Calculated properties

| crystal | symmetry | method | energy relative to the P6322 structure [meV/atom] |
|---|---|---|---|
| α-cristobalite SiO2 | P41212 | PBEsol | -34.50 |